Relaxed structures from a DFT study of Be on Si's site next to Ti on Si's site in SiC (P63mc)

They can include metastable forms and reference structures, such as a clean host or a free molecule. Learned potentials proposed many of the starting structures, and made any amorphous part.

A periodic cell (BeC200Si198Ti, net moment 2 μB), relaxed in HSE06:
400
Lattice="15.3638 0 0 -7.6819 13.3055 0 0 0 20.1123" pbc="T T T"
Si -0.001 0.001 -0.002
Si 6.145 0 -0.001
Si 4.608 2.661 -0.002
Si 7.681 2.661 -0.002
Si -3.073 5.321 -0.002
Si 3.072 5.322 -0.002
Si 6.145 5.322 -0.001
Si 9.218 5.322 -0.002
Si -4.61 7.983 -0.002
Si 1.536 7.982 -0.002
Si 4.609 7.983 -0.001
Si 7.681 7.983 -0.001
Si -6.147 10.644 -0.002
Si -3.073 10.644 -0.001
Si -0.001 10.644 -0.001
Si 3.072 10.644 -0.002
Si 6.145 10.644 -0.001
C 3.071 0 1.884
C 6.144 0 1.885
C 9.216 -0.001 1.883
C 12.289 -0.001 1.884
C 15.362 0 1.885
C 1.533 2.66 1.885
C 4.607 2.661 1.885
C 7.68 2.661 1.884
C 10.753 2.66 1.884
C 13.825 2.66 1.883
C -0.003 5.32 1.885
C 3.072 5.322 1.885
C 6.144 5.322 1.886
C 9.217 5.322 1.885
C 12.29 5.321 1.885
C -1.538 7.982 1.884
C 1.535 7.982 1.885
C 4.608 7.983 1.886
C 7.681 7.983 1.885
C 10.753 7.983 1.884
C -3.074 10.644 1.885
C -0.001 10.643 1.885
C 3.071 10.643 1.884
C 6.144 10.644 1.885
C 9.217 10.644 1.884
Si -0.006 1.774 2.516
Si 3.07 1.774 2.511
Si 6.143 1.774 2.513
Si 9.216 1.773 2.511
Si 12.29 1.774 2.515
Si -1.539 4.43 2.516
Si 1.535 4.435 2.511
Si 4.608 4.435 2.514
Si 7.681 4.435 2.513
Si 10.753 4.434 2.513
Si -3.074 7.096 2.512
Si -0.002 7.094 2.511
Si 3.072 7.095 2.514
Si 6.145 7.096 2.514
Si 9.217 7.096 2.513
Si -4.611 9.757 2.513
Si -1.538 9.756 2.513
Si 1.535 9.756 2.513
Si 4.608 9.757 2.513
Si 7.68 9.757 2.514
Si -6.147 12.418 2.512
Si -3.074 12.418 2.513
Si -0.002 12.418 2.513
Si 3.07 12.417 2.511
Si 6.144 12.418 2.513
C -0.008 1.774 4.409
C 3.071 1.773 4.405
C 6.142 1.773 4.405
C 9.213 1.772 4.401
C 12.289 1.773 4.404
C -1.54 4.429 4.409
C 1.536 4.435 4.402
C 4.607 4.435 4.407
C 7.68 4.434 4.406
C 10.753 4.434 4.404
C -3.074 7.097 4.403
C -0.002 7.095 4.405
C 3.072 7.095 4.407
C 6.145 7.096 4.406
C 9.217 7.096 4.406
C -4.611 9.757 4.405
C -1.538 9.756 4.406
C 1.534 9.755 4.405
C 4.608 9.757 4.406
C 7.681 9.757 4.406
C -6.146 12.417 4.403
C -3.075 12.418 4.406
C -0.004 12.417 4.405
C 3.068 12.415 4.401
C 6.144 12.418 4.404
Si 0.001 -0.001 5.022
Si 3.069 0 5.026
Si 6.143 0 5.027
Si 12.286 -0.001 5.021
Si 1.52 2.667 5.023
Si 4.605 2.662 5.028
Si 7.679 2.66 5.025
Si 10.751 2.657 5.021
Si -3.074 5.324 5.022
Si -0.004 5.306 5.023
Si 3.071 5.322 5.029
Si 6.145 5.322 5.027
Si 9.217 5.321 5.027
Si -4.61 7.983 5.026
Si -1.538 7.98 5.026
Si 1.535 7.98 5.028
Si 4.609 7.983 5.027
Si 7.681 7.983 5.027
Si -6.147 10.644 5.026
Si -3.075 10.643 5.026
Si -0.002 10.642 5.027
Si 3.07 10.643 5.025
Si 6.144 10.645 5.027
Si 1.533 13.304 5.025
Si 13.825 2.66 5.06
C 3.073 0 6.913
C 6.142 -0.001 6.913
C 1.612 2.627 6.889
C 4.613 2.662 6.913
C 7.678 2.659 6.911
C 10.741 2.657 6.903
C 13.819 2.656 6.936
C 3.08 5.326 6.916
C 6.147 5.324 6.914
C 9.217 5.322 6.914
C 12.285 5.327 6.904
C 0.008 5.405 6.889
C -4.611 7.984 6.912
C -1.537 7.984 6.913
C 1.539 7.987 6.913
C 4.611 7.985 6.914
C 7.682 7.984 6.913
C -6.146 10.643 6.912
C -3.073 10.644 6.912
C -0.002 10.642 6.913
C 3.069 10.643 6.911
C 6.144 10.643 6.914
C 1.532 13.303 6.911
C 4.599 13.296 6.903
C 7.683 13.298 6.904
Si 4.607 0.889 7.545
Si 7.68 0.886 7.542
Si 10.752 0.886 7.537
Si 13.827 0.873 7.52
Si 9.213 3.548 7.542
Si 6.148 3.551 7.544
Si 12.278 3.555 7.52
Si 4.615 6.213 7.544
Si 7.683 6.21 7.543
Si 10.751 6.211 7.542
Si -3.078 8.869 7.545
Si 0.001 8.868 7.545
Si 3.077 8.871 7.544
Si 6.147 8.871 7.543
Si 9.218 8.87 7.542
Si -4.613 11.528 7.545
Si -1.537 11.531 7.543
Si 1.534 11.53 7.542
Si 4.606 11.528 7.542
Si 7.681 11.527 7.542
Si 1.519 0.883 7.553
Be -0.099 3.491 7.598
Si 3.074 3.563 7.556
Si -1.549 6.197 7.553
Si 1.549 6.203 7.556
C 0.17 3.647 9.349
C 13.825 0.766 9.392
C 1.538 0.885 9.438
C 4.611 0.887 9.436
C 7.679 0.886 9.434
C 10.751 0.885 9.43
C 9.198 3.548 9.434
C 3.109 3.556 9.439
C 6.15 3.551 9.435
C 12.184 3.607 9.392
C -1.538 6.212 9.438
C 1.561 6.237 9.439
C 4.617 6.214 9.436
C 7.683 6.212 9.434
C 10.745 6.227 9.434
C -3.073 8.873 9.435
C 0.001 8.872 9.436
C 3.077 8.873 9.435
C 6.148 8.87 9.434
C 9.218 8.871 9.434
C -4.608 11.53 9.435
C -1.537 11.531 9.435
C 1.534 11.53 9.434
C 4.599 11.514 9.434
C 7.692 11.515 9.434
Ti -1.491 2.688 9.905
Si 1.575 2.668 10.048
Si 0.025 5.353 10.049
Si 6.146 -0.001 10.057
Si 4.626 2.66 10.061
Si 7.677 2.66 10.058
Si 10.731 2.661 10.054
Si 3.085 5.329 10.062
Si 6.15 5.324 10.057
Si 9.216 5.324 10.055
Si 12.277 5.341 10.059
Si -4.612 7.991 10.058
Si -1.536 7.988 10.058
Si 1.543 7.999 10.061
Si 4.613 7.986 10.057
Si 7.683 7.984 10.056
Si -6.141 10.638 10.058
Si -3.071 10.645 10.057
Si -0.001 10.646 10.057
Si 3.069 10.641 10.058
Si 6.146 10.642 10.055
Si -4.605 13.304 10.058
Si 1.533 13.304 10.054
Si 4.597 13.286 10.054
Si 7.691 13.284 10.059
C 3.075 0 11.943
C 6.147 0 11.943
C 9.219 0 11.941
C 1.547 2.663 11.938
C 4.616 2.661 11.946
C 7.682 2.661 11.944
C 10.753 2.662 11.939
C -3.074 5.327 11.942
C 0.007 5.331 11.938
C 3.078 5.325 11.945
C 6.148 5.323 11.943
C 9.219 5.323 11.941
C -4.608 7.986 11.944
C -1.535 7.986 11.943
C 1.539 7.989 11.946
C 4.611 7.985 11.943
C 7.683 7.984 11.942
C -6.143 10.644 11.944
C -3.072 10.645 11.943
C 0.001 10.646 11.943
C 3.072 10.645 11.944
C 6.147 10.645 11.941
C -7.678 13.303 11.942
C 4.609 13.304 11.939
C -1.527 2.667 11.961
Si 0.005 1.777 12.562
Si 3.078 1.774 12.572
Si 6.149 1.773 12.575
Si 9.219 1.774 12.571
Si 12.298 1.778 12.557
Si -1.532 4.438 12.562
Si 1.54 4.437 12.568
Si 4.613 4.436 12.573
Si 7.684 4.435 12.571
Si 10.756 4.436 12.569
Si -3.072 7.099 12.573
Si 0.003 7.101 12.572
Si 3.075 7.1 12.573
Si 6.147 7.098 12.571
Si 9.219 7.097 12.571
Si -4.608 9.758 12.574
Si -1.535 9.759 12.572
Si 1.537 9.761 12.575
Si 4.61 9.759 12.571
Si 7.683 9.758 12.571
Si -6.143 12.418 12.573
Si -3.071 12.419 12.572
Si 0.001 12.419 12.572
Si 3.073 12.42 12.571
Si 6.146 12.42 12.569
C 0.006 1.773 14.46
C 3.076 1.774 14.463
C 6.147 1.774 14.465
C 9.219 1.774 14.463
C 12.29 1.774 14.457
C -1.534 4.442 14.46
C 1.538 4.436 14.461
C 4.611 4.436 14.464
C 7.683 4.436 14.463
C 10.756 4.436 14.461
C -3.072 7.099 14.463
C 0.001 7.099 14.463
C 3.074 7.098 14.464
C 6.146 7.097 14.463
C 9.219 7.097 14.463
C -4.608 9.758 14.464
C -1.536 9.759 14.464
C 1.537 9.759 14.465
C 4.61 9.759 14.463
C 7.683 9.758 14.463
C -6.143 12.418 14.463
C -3.071 12.419 14.464
C 0.001 12.419 14.463
C 3.073 12.419 14.463
C 6.146 12.42 14.461
Si 0.002 0.001 15.082
Si 3.074 0 15.084
Si 6.147 0 15.085
Si 9.219 0.001 15.084
Si 12.292 0.002 15.081
Si -1.534 2.662 15.073
Si 1.538 2.661 15.082
Si 4.611 2.661 15.085
Si 7.684 2.661 15.084
Si 10.757 2.661 15.081
Si -3.071 5.323 15.082
Si 0.001 5.324 15.082
Si 3.073 5.323 15.083
Si 6.147 5.323 15.084
Si 9.22 5.322 15.083
Si -4.609 7.984 15.084
Si -1.536 7.985 15.084
Si 1.537 7.985 15.085
Si 4.61 7.985 15.084
Si 7.683 7.984 15.084
Si -6.145 10.645 15.084
Si -3.072 10.645 15.085
Si 0.001 10.646 15.085
Si 3.074 10.646 15.084
Si 6.146 10.646 15.083
C 0 0 16.969
C 3.073 0 16.97
C 6.146 0 16.971
C 9.218 0 16.97
C 12.291 0.001 16.968
C -1.536 2.662 16.964
C 1.537 2.662 16.969
C 4.61 2.662 16.971
C 7.682 2.662 16.97
C 10.755 2.661 16.968
C -3.073 5.323 16.969
C 0.001 5.323 16.969
C 3.073 5.323 16.97
C 6.146 5.323 16.97
C 9.219 5.323 16.97
C -4.609 7.984 16.97
C -1.536 7.984 16.97
C 1.537 7.984 16.971
C 4.61 7.984 16.97
C 7.682 7.984 16.97
C -6.146 10.645 16.97
C -3.073 10.645 16.971
C 0 10.645 16.971
C 3.073 10.645 16.97
C 6.146 10.645 16.97
Si 1.536 0.888 17.597
Si 4.609 0.887 17.599
Si 7.682 0.887 17.598
Si 10.755 0.888 17.597
Si 13.828 0.888 17.595
Si -0.001 3.548 17.596
Si 3.073 3.548 17.598
Si 6.146 3.549 17.598
Si 9.219 3.548 17.598
Si 12.292 3.548 17.595
Si -1.536 6.209 17.597
Si 1.536 6.209 17.598
Si 4.609 6.21 17.598
Si 7.682 6.209 17.598
Si 10.755 6.209 17.598
Si -3.073 8.87 17.599
Si 0 8.871 17.599
Si 3.073 8.871 17.598
Si 6.146 8.871 17.598
Si 9.218 8.871 17.599
Si -4.609 11.532 17.599
Si -1.536 11.532 17.599
Si 1.537 11.532 17.598
Si 4.609 11.532 17.598
Si 7.682 11.532 17.598
C 1.535 0.887 19.49
C 4.608 0.887 19.49
C 7.681 0.887 19.49
C 10.754 0.887 19.489
C 13.827 0.887 19.488
C -0.001 3.548 19.488
C 3.072 3.548 19.49
C 6.145 3.548 19.49
C 9.218 3.548 19.49
C 12.29 3.548 19.488
C -1.537 6.209 19.49
C 1.536 6.209 19.49
C 4.609 6.209 19.49
C 7.681 6.209 19.49
C 10.754 6.209 19.49
C -3.073 8.87 19.49
C 0 8.87 19.49
C 3.072 8.87 19.49
C 6.145 8.87 19.49
C 9.218 8.87 19.49
C -4.61 11.531 19.49
C -1.537 11.531 19.491
C 1.536 11.531 19.49
C 4.609 11.531 19.49
C 7.681 11.532 19.49
Si 3.072 0 20.11
Si 9.217 0 20.11
Si 12.29 0 20.11
Si 1.534 2.661 20.11
Si 10.754 2.661 20.11
Si 13.826 2.661 20.11
Si -0.002 5.321 20.11
Si -1.537 7.983 20.11

A periodic cell (BeC200Si198Ti, charge -1, net moment 1 μB), relaxed in HSE06:
400
Lattice="15.3638 0 0 -7.6819 13.3055 0 0 0 20.1123" pbc="T T T"
Si 0 0.001 0.002
Si 3.072 0 0
Si 6.145 0 -0.001
Si 9.218 0 -0.001
Si 12.291 0.001 0
Si -1.536 2.66 0.001
Si 1.535 2.66 0.002
Si 4.609 2.661 0
Si 7.681 2.661 -0.001
Si 10.755 2.661 0
Si -3.072 5.321 0.001
Si -0.001 5.32 0.001
Si 3.072 5.321 0.001
Si 6.145 5.322 0
Si 9.218 5.322 0
Si -4.61 7.983 -0.001
Si -1.537 7.983 -0.002
Si 1.537 7.982 -0.001
Si 4.609 7.983 0
Si 7.681 7.983 0
Si -6.146 10.644 0
Si -3.073 10.644 -0.001
Si 0 10.644 -0.001
Si 3.073 10.644 -0.001
Si 6.145 10.644 0
C -0.001 0.001 1.886
C 3.073 -0.001 1.882
C 6.145 -0.001 1.884
C 9.217 -0.001 1.883
C 12.29 0 1.885
C 1.535 2.659 1.885
C 4.609 2.661 1.884
C 7.681 2.661 1.884
C 10.754 2.66 1.885
C 13.827 2.659 1.884
C -3.073 5.321 1.886
C -0.001 5.319 1.886
C 3.072 5.321 1.885
C 6.145 5.322 1.886
C 9.217 5.322 1.885
C -4.61 7.983 1.884
C -1.537 7.983 1.882
C 1.537 7.982 1.883
C 4.608 7.982 1.885
C 7.681 7.983 1.885
C -6.146 10.644 1.884
C -3.073 10.644 1.884
C -0.001 10.643 1.884
C 3.072 10.643 1.884
C 6.145 10.644 1.885
Si -0.002 1.776 2.527
Si 3.071 1.773 2.518
Si 6.144 1.774 2.515
Si 9.217 1.773 2.513
Si 12.293 1.775 2.522
Si -1.538 4.429 2.521
Si 1.537 4.43 2.519
Si 4.608 4.433 2.517
Si 7.681 4.434 2.515
Si 10.754 4.434 2.516
Si -3.073 7.095 2.514
Si -0.001 7.094 2.511
Si 3.072 7.094 2.516
Si 6.145 7.095 2.516
Si 9.218 7.095 2.515
Si -4.61 9.757 2.514
Si -1.537 9.756 2.514
Si 1.536 9.756 2.514
Si 4.609 9.757 2.515
Si 7.681 9.757 2.515
Si -6.146 12.419 2.515
Si -3.074 12.419 2.515
Si -0.001 12.418 2.514
Si 3.072 12.418 2.513
Si 6.145 12.419 2.516
C -0.003 1.775 4.413
C 3.072 1.773 4.4
C 6.144 1.773 4.404
C 9.215 1.772 4.402
C 12.292 1.775 4.407
C -1.54 4.428 4.411
C 1.538 4.43 4.405
C 4.608 4.434 4.407
C 7.681 4.434 4.406
C 10.753 4.435 4.405
C -3.074 7.097 4.402
C -0.001 7.099 4.4
C 3.072 7.094 4.407
C 6.145 7.095 4.407
C 9.217 7.096 4.406
C -4.61 9.757 4.404
C -1.537 9.756 4.405
C 1.535 9.755 4.405
C 4.608 9.756 4.406
C 7.681 9.757 4.406
C -6.144 12.417 4.402
C -3.073 12.417 4.404
C -0.002 12.416 4.405
C 3.069 12.416 4.401
C 6.145 12.417 4.404
Si 0.002 0.003 5.027
Si 3.072 0.004 5.029
Si 6.144 0 5.027
Si 9.217 -0.001 5.026
Si 12.288 0.001 5.024
Si 4.603 2.658 5.032
Si 7.679 2.659 5.028
Si 10.754 2.657 5.026
Si -3.071 5.323 5.026
Si 0 5.307 5.016
Si 3.068 5.318 5.033
Si 6.143 5.32 5.029
Si 9.218 5.32 5.029
Si -4.609 7.983 5.027
Si -1.538 7.981 5.028
Si 1.535 7.979 5.029
Si 4.608 7.982 5.029
Si 7.681 7.983 5.028
Si -6.145 10.646 5.027
Si -3.074 10.645 5.027
Si -0.001 10.643 5.027
Si 3.071 10.643 5.026
Si 6.145 10.646 5.029
Si -1.531 2.659 5.082
Si 1.531 2.658 5.065
C 6.145 -0.001 6.913
C 1.544 2.662 6.91
C 4.611 2.663 6.914
C 7.677 2.66 6.912
C 10.738 2.66 6.905
C 13.811 2.66 6.949
C 3.077 5.319 6.917
C 6.146 5.322 6.914
C 9.215 5.322 6.914
C 12.282 5.329 6.904
C -0.001 5.465 6.868
C -1.542 7.989 6.914
C 1.539 7.987 6.914
C 4.61 7.982 6.915
C 7.681 7.983 6.914
C 10.752 7.985 6.912
C -6.145 10.643 6.911
C -3.074 10.645 6.913
C -0.001 10.642 6.913
C 3.07 10.642 6.911
C 6.146 10.644 6.915
C -7.676 13.301 6.903
C -4.608 13.302 6.913
C 1.533 13.304 6.912
C 4.599 13.295 6.903
Si 1.532 0.916 7.532
Si 4.605 0.89 7.539
Si 7.68 0.887 7.54
Si 10.755 0.889 7.536
Si 13.829 0.88 7.52
Si 3.044 3.532 7.539
Si 6.14 3.545 7.541
Si 9.212 3.546 7.542
Si 12.285 3.55 7.523
Si 4.608 6.205 7.543
Si 7.68 6.209 7.542
Si 10.75 6.211 7.543
Si -3.079 8.873 7.544
Si -0.001 8.867 7.544
Si 3.075 8.871 7.544
Si 6.145 8.871 7.543
Si 9.217 8.872 7.542
Si -4.612 11.535 7.542
Si -1.538 11.532 7.541
Si 1.535 11.531 7.541
Si 4.607 11.53 7.542
Si 7.685 11.536 7.541
Be 0.02 3.347 7.603
Si -1.556 6.203 7.554
Si 1.554 6.202 7.56
C 13.833 0.752 9.387
C 1.541 0.888 9.431
C 4.612 0.887 9.434
C 7.68 0.886 9.434
C 10.754 0.888 9.43
C 3.098 3.549 9.435
C 6.146 3.549 9.434
C 9.193 3.549 9.434
C 0.111 3.616 9.403
C 12.17 3.624 9.39
C -1.541 6.215 9.438
C 1.551 6.23 9.441
C 4.612 6.211 9.435
C 7.679 6.212 9.434
C 10.739 6.233 9.435
C -3.074 8.875 9.436
C 0 8.872 9.436
C 3.074 8.871 9.435
C 6.145 8.869 9.434
C 9.217 8.872 9.434
C -4.607 11.531 9.435
C -1.536 11.532 9.434
C 1.535 11.531 9.434
C 4.598 11.512 9.434
C 7.695 11.511 9.434
Ti -1.512 2.682 9.922
Si 1.55 2.678 10.042
Si 0.014 5.322 10.041
Si -7.668 13.287 10.047
Si 4.606 13.288 10.049
Si 3.071 0.004 10.051
Si 6.145 0.001 10.054
Si 9.218 0.001 10.052
Si 4.614 2.662 10.054
Si 7.672 2.661 10.055
Si 10.733 2.668 10.05
Si 3.076 5.319 10.054
Si 6.145 5.322 10.054
Si 9.214 5.324 10.053
Si 12.273 5.344 10.054
Si -4.614 7.993 10.056
Si -1.537 7.985 10.056
Si 1.54 7.989 10.058
Si 4.61 7.983 10.054
Si 7.681 7.984 10.054
Si -6.141 10.64 10.055
Si -3.073 10.647 10.055
Si -0.001 10.645 10.055
Si 3.069 10.639 10.056
Si 6.147 10.643 10.052
C 3.075 0.001 11.942
C 6.147 0 11.942
C 9.219 0.001 11.941
C 1.547 2.661 11.943
C 4.613 2.66 11.944
C 7.681 2.66 11.943
C 10.751 2.662 11.94
C -3.075 5.328 11.943
C 0.003 5.334 11.941
C 3.075 5.324 11.943
C 6.146 5.323 11.942
C 9.218 5.324 11.941
C -4.609 7.988 11.944
C -1.536 7.987 11.944
C 1.538 7.989 11.945
C 4.61 7.985 11.942
C 7.682 7.984 11.942
C -6.143 10.644 11.943
C -3.072 10.646 11.943
C 0 10.646 11.943
C 3.072 10.645 11.943
C 6.146 10.645 11.941
C -7.678 13.304 11.939
C 4.608 13.304 11.939
C -1.533 2.665 11.986
Si 0.004 1.779 12.562
Si 3.074 1.776 12.57
Si 6.146 1.775 12.571
Si 9.219 1.776 12.569
Si 12.296 1.778 12.561
Si -1.531 4.438 12.563
Si 1.535 4.435 12.565
Si 4.609 4.435 12.569
Si 7.682 4.435 12.569
Si 10.756 4.436 12.567
Si -3.073 7.099 12.571
Si 0.002 7.098 12.57
Si 3.073 7.097 12.569
Si 6.146 7.097 12.569
Si 9.219 7.097 12.569
Si -4.608 9.76 12.572
Si -1.536 9.759 12.57
Si 1.537 9.759 12.572
Si 4.61 9.759 12.568
Si 7.683 9.759 12.568
Si -6.144 12.42 12.568
Si -3.073 12.42 12.569
Si 0.001 12.42 12.569
Si 3.075 12.42 12.568
Si 6.148 12.422 12.565
C 0.007 1.772 14.464
C 3.076 1.774 14.465
C 6.147 1.774 14.464
C 9.218 1.774 14.463
C 12.287 1.772 14.463
C -1.536 4.443 14.464
C 1.536 4.436 14.462
C 4.61 4.436 14.463
C 7.682 4.436 14.462
C 10.755 4.436 14.462
C -3.073 7.099 14.464
C 0.001 7.101 14.465
C 3.073 7.097 14.463
C 6.146 7.097 14.462
C 9.219 7.097 14.463
C -4.608 9.759 14.464
C -1.536 9.759 14.463
C 1.537 9.759 14.464
C 4.61 9.758 14.462
C 7.682 9.758 14.462
C -6.144 12.418 14.463
C -3.072 12.419 14.463
C 0.001 12.419 14.462
C 3.073 12.419 14.462
C 6.146 12.42 14.461
Si 0.002 0.002 15.082
Si 3.074 0.001 15.083
Si 6.146 0.001 15.083
Si 9.219 0.001 15.082
Si 12.291 0.002 15.081
Si -1.535 2.662 15.072
Si 1.538 2.661 15.081
Si 4.61 2.661 15.083
Si 7.683 2.661 15.083
Si 10.756 2.661 15.082
Si -3.071 5.324 15.082
Si 0 5.324 15.082
Si 3.072 5.322 15.082
Si 6.146 5.322 15.082
Si 9.22 5.322 15.082
Si -4.609 7.984 15.083
Si -1.536 7.985 15.083
Si 1.537 7.985 15.083
Si 4.609 7.984 15.082
Si 7.682 7.984 15.082
Si -6.145 10.646 15.083
Si -3.072 10.646 15.083
Si 0 10.646 15.083
Si 3.073 10.646 15.083
Si 6.146 10.647 15.081
C 0 0 16.97
C 3.073 0 16.97
C 6.146 0 16.97
C 9.219 0 16.969
C 12.291 0 16.969
C -1.536 2.662 16.965
C 1.537 2.662 16.97
C 4.61 2.662 16.97
C 7.682 2.662 16.97
C 10.754 2.662 16.97
C -3.073 5.323 16.97
C 0.001 5.323 16.97
C 3.073 5.323 16.97
C 6.146 5.323 16.969
C 9.218 5.323 16.97
C -4.61 7.984 16.97
C -1.536 7.984 16.971
C 1.537 7.984 16.971
C 4.61 7.984 16.969
C 7.682 7.984 16.969
C -6.146 10.645 16.97
C -3.073 10.645 16.97
C 0 10.645 16.97
C 3.073 10.645 16.97
C 6.146 10.645 16.969
Si 1.536 0.888 17.598
Si 4.609 0.888 17.598
Si 7.682 0.888 17.598
Si 10.756 0.888 17.598
Si 13.828 0.889 17.596
Si 0 3.548 17.597
Si 3.072 3.548 17.599
Si 6.146 3.549 17.598
Si 9.219 3.548 17.598
Si 12.292 3.548 17.597
Si -1.536 6.209 17.598
Si 1.536 6.209 17.599
Si 4.609 6.209 17.598
Si 7.682 6.209 17.598
Si 10.755 6.209 17.599
Si -3.073 8.87 17.598
Si 0 8.87 17.598
Si 3.073 8.871 17.598
Si 6.146 8.871 17.598
Si 9.218 8.871 17.598
Si -4.609 11.532 17.598
Si -1.536 11.532 17.598
Si 1.537 11.532 17.598
Si 4.61 11.532 17.598
Si 7.682 11.533 17.599
C 1.536 0.887 19.49
C 4.609 0.887 19.49
C 7.682 0.887 19.489
C 10.755 0.887 19.489
C 13.827 0.887 19.489
C -0.001 3.547 19.489
C 3.072 3.548 19.49
C 6.145 3.548 19.49
C 9.218 3.548 19.49
C 12.291 3.548 19.489
C -1.536 6.209 19.49
C 1.536 6.208 19.491
C 4.609 6.209 19.49
C 7.682 6.209 19.49
C 10.755 6.209 19.491
C -3.073 8.87 19.49
C 0 8.87 19.49
C 3.073 8.87 19.49
C 6.145 8.87 19.49
C 9.218 8.87 19.49
C -4.609 11.531 19.49
C -1.537 11.531 19.49
C 1.536 11.531 19.489
C 4.609 11.531 19.49
C 7.682 11.532 19.491
